Calculated properties

According to r2SCAN+rVV10, a two-dimensional (2D) nanosheet of MoWTe4 in C2/m (4 monolayers) has a calculated band gap of 1.0 eV.
According to r2SCAN, a (001) slab of tetragonal rutile tin dioxide (film thickness 4.8 Å) has a calculated band gap of 0.9 eV. Experimentally, bulk SnO2 (tetragonal, P42/mnm) has a band gap of 3.6 eV.
At the PBEsol level, a (11-20) slab of PdNiSi in P3m1 (film thickness 4.0 Å) shows a calculated band gap of 0.0 eV.
At the PBE level, a (100) thin film of CoAl6 (thickness ≈ 9 Å, indexed as {310} in the underlying cubic cell, Ru substituted for the outermost Al) shows a calculated band gap of 0.0 eV.